the electron-induced loss of a singly charged hydrogen cation from gas-phase GeH(OH)2 leaving neutral Ge(OH)2 and 2 free electrons was studied in PBE0-D3(BJ)//ωB97X-D3(BJ) (remark: not checked against measurements), where its thermochemical threshold energy at 0 K equals 14.74 eV.
An O atom (bonded to 1 In, 1 Ga and 1 Zn; 2.65 Å from the defect) at an O vacancy holding two H (charge 0; as two H on metals; the missing O was bonded to 2 Ga and 1 Zn; nearest metals Ga at 1.9 Å, Zn at 2.1 Å, Ga at 2.5 Å, Ga at 3.1 Å and Zn at 3.4 Å) in amorphous InGaZnO4 was studied in r²SCAN (remark: not checked against measurements; a learned potential made the glass; with the core hole its sign may differ), where its initial-state O 1s binding-energy shift (relative to its element's mean in the defect-free film) equals 0.02 eV and its initial-state O 1s binding-energy shift (relative to the same atom without the defect) equals 0.16 eV.
Within PBE0-D3(BJ)//ωB97X-D3(BJ), the gas-phase dissociative ionization e⁻ + ZrH(NHMe)3 → Zr(NHMe)3⁺ + H + 2 e⁻ (remark: not checked against measurements) is found to have a thermochemical threshold energy at 0 K of 8.36 eV.
the gas-phase reaction NbEtCl4 → NbCl4 + Et was studied in r²SCAN-D4//PBE0-D3(BJ) (remark: not checked against measurements), where its bond dissociation enthalpy at 298 K equals 149.5 kJ/mol.
the gas-phase reaction AsF3 + H2O → AsF2(OH) + HF was studied in PBE0-D3(BJ) (remark: not checked against measurements), where its reaction enthalpy at 298 K equals 15.8 kJ/mol and its reaction entropy at 298 K and 1 bar equals 1 J/(mol K).
Within scalar-relativistic r²SCAN, an isolated system of one neutral krypton atom and one neutral palladium atom (lowest electronic state found, the interaction energy over the bare nuclei's repulsion) (remark: not checked against measurements) is found to have a screening function (0.3 Å apart) of 0.126, a screening function (0.35 Å apart) of 0.0993, a screening function (0.4 Å apart) of 0.0806, a screening function (0.45 Å apart) of 0.0641, a screening function (0.5 Å apart) of 0.0509 and a screening function (0.6 Å apart) of 0.0340.
Within GGA-PBEsol, the band of the Ge-H stretch of GeH2 bonded to two Si (the higher in wavenumber of 2 such; one mode per cell) at the reacting site before the step H* + H* → H2(g) (with both atoms from the first of two neighbouring top atoms that aren't dimerised (SiH-H and GeH-H); each site atom also has an outer H) on H/Si(001)-(2×1) (2.4 nm² cell) (remark: not checked against measurements; rough, from few k-points) is found to have an infrared intensity (per cell, summed over both in-plane directions) of 160 km/mol.
Within r²SCAN, ruthenium in P6_3/mmc, hexagonal (in shear on (10-10) along [-12-10], other stresses relaxed) is found to have a lowest phonon frequency (over a small supercell's wavevectors without the translations, negative if imaginary, at 10.5% shear strain) of 1.58 THz.
Within DD-PBE0, interstitial hydrogen in amorphous Ga2O3 (Fermi level at the conduction band minimum, against ½H2) (remark: a learned potential made the glass; not checked against measurements) is found to have a standard deviation over samples of the formation energy at the most stable site (charge +1) of 0.18 eV and a standard deviation over samples of the formation energy at the most stable site (charge -1, counting only the hydride at -1) of 0.24 eV.
Within RPBE//rev-vdW-DF2, OSiO adsorbate on PtSi(011) with Si termination, indexed with axes b < a < c (remark: the same calculation in rev-vdW-DF2 missed its lab check) is found to have a formation energy (against H2O(g), SiH4(g) and H2(g)) of -2.27 eV.
Within PBEsol on rescaled r²SCAN geometries (VASP), gold interstitial at an intrinsic-type stacking fault with (111) fault plane in germanium in Fd-3m, cubic (charge +1, relative to its lowest site in the bulk) (remark: not checked against measurements; the reference site may not be converged) is found to have a site energy (0.0 Å from the fault's middle, beside 6 Ge) of -0.248 eV.
Within rev-vdW-DF2//r²SCAN+rVV10, the reaction O-H* + HfCp2Cl2 → O-Hf(C5H5)2Cl* + HCl (first ligand exchange) on alpha-cristobalite SiO2 (101) surface, single silanol coverage 4.9 /nm² (1.63 nm² cell) (remark: r2SCAN+rVV10 missed its lab check on barriers) is found to have an activation barrier (from the adsorbed state) of 0.54 eV, a transition-state energy (relative to the separated reactants) of -0.25 eV, a reverse barrier (from the adsorbed products) of 0.40 eV and an overall barrier (largest rise from any state to a later one, desorption included) of 0.63 eV.